Within harmonic transition-state theory on optB88-vdW//rev-vdW-DF2, the reaction MoCp2Cl2* + B* → MoCp2Cl* + BCl* on Mo(110) precovered with 24.0 B per nm² (1.75 nm² cell) (remark: the same calculation in rev-vdW-DF2 missed its lab check on clean surfaces' barriers; the search may have missed a lower arrangement of the layer; the path may rise further; only an estimate, as no saddle converged; may be too fast, as any rise to the separated fragments isn't counted) is found to have a lg(kf/s⁻¹) at 200 °C, site-normalised, unit coverages of 1.0, a lg(kf/s⁻¹) at 300 °C, site-normalised, unit coverages of 3.1 and a lg(kf/s⁻¹) at 400 °C, site-normalised, unit coverages of 4.6.
Within r2SCAN+rVV10 on rescaled r2SCAN geometries, He bound to the O vacancy in RuO2 [P4_2/mnm] (remark: not checked against measurements; run without spin, though r2SCAN would give the crystal moments; it has a very soft mode at the vacancy, so its vibrations are rough) is found to have a base-10 logarithm of the number of vacancies per host atom needed to bind half of the helium atoms at 100 °C of -20.3, a base-10 logarithm of the number of vacancies per host atom needed to bind half of the helium atoms at 400 °C of -11.7 and a base-10 logarithm of the number of vacancies per host atom needed to bind half of the helium atoms at 800 °C of -7.7.